DFT results

hexagonal ZnSr2Ge2Si [P63/mmc] | r2SCAN meta-GGA | fraction of incident sunlight absorbed by an opaque specimen 54 % | T_vis of a 10 nm film 23 % | energy width ΔE of the hyperbolic window 0.00 eV | interband ε_2 averaged over 800–2500 nm 7.8